Simulation summary

According to optB86b-vdW, an arsenic atom occupying a germanium lattice site (As(Ge)) in orthorhombic SiGe [#44] (in-plane biaxial strain of -1%, (001)-oriented ({100} in the tetragonal setting), 1 of 16 sites doped) (remark: doubtful: it includes the strain energy of another functional's geometry) has a substitutional energy of 0.38 eV.

At the SevenNet-l3i5 (machine-learned potential) level, a sulfur atom occupying a chlorine lattice site (S(Cl)) (site 2 of 2) in tetragonal Ca6As2Cl3Br3 [#115] (1 out of 6) shows a substitutional energy of 1.44 eV.

According to PBE+D3(BJ), As substituting for S (next to 3 Mo) in TiMoS4 [P-6m2] (1 in 16) has a substitutional energy of 1.83 eV.

According to DFT-LDA, a cadmium atom occupying an aluminum lattice site (Cd(Al)) (next to 10 Al and 2 Ni) in orthorhombic nickel trialuminide [#65] (1 out of 24) (remark: doubtful: it includes the strain energy of another functional's geometry) has a substitutional energy of 0.90 eV.

At the SevenNet-0 (machine-learned potential) level, an indium atom occupying an iridium lattice site (In(Ir)) in monoclinic PtIrSi2 [#11] (1 out of 8) shows a substitutional energy of 1.89 eV.

According to SevenNet-0 (machine-learned potential), a cobalt atom occupying a copper lattice site (Co(Cu)) in tetragonal Al5CuMoW [#123] (1 out of 4) has a substitutional energy of -0.17 eV.

At the GGA-PBEsol level, a germanium atom occupying an arsenic lattice site (Ge(As)) (site 1 of 2) in orthorhombic Ga2AsSb [#25] (1 out of 6) (remark: doubtful: it includes the strain energy of another functional's geometry) shows a substitutional energy of 0.74 eV.

According to optB88-vdW, an antimony atom occupying a sulfur lattice site (Sb(S)) (site 1 of 3) in trigonal MoTaS3Se [#156] (1 out of 12) (remark: doubtful: it includes the strain energy of another functional's geometry) has a substitutional energy of 2.90 eV.

According to PET-OMat-S (machine-learned potential), Ga substituting for W (site 2 of 2) in NbW2MoSe8 [Pmm2] (1 in 4) (remark: doubtful: it includes the strain energy of another functional's geometry) has a substitutional energy of 2.66 eV.

According to PET-MAD-S 1.6 (machine-learned potential), an antimony atom occupying a tin lattice site (Sb(Sn)) in trigonal Sn2TaSe6 [#164] (1 out of 8) (remark: doubtful: it includes the strain energy of another functional's geometry) has a substitutional energy of 0.75 eV.

According to MACE-MPA-0 (machine-learned potential), Ge substituting for As (next to 3 Al and 1 Ga) in Ga2AlAs3 [P3m1] (1 in 12) has a substitutional energy of 1.28 eV.

At the r2SCAN+rVV10 level, a phosphorus atom occupying a selenium lattice site (P(Se)) (site 1 of 3) in trigonal PtSnSSe3 [#156] (1 out of 12) (remark: doubtful: it includes the strain energy of another functional's geometry) shows a substitutional energy of 0.81 eV.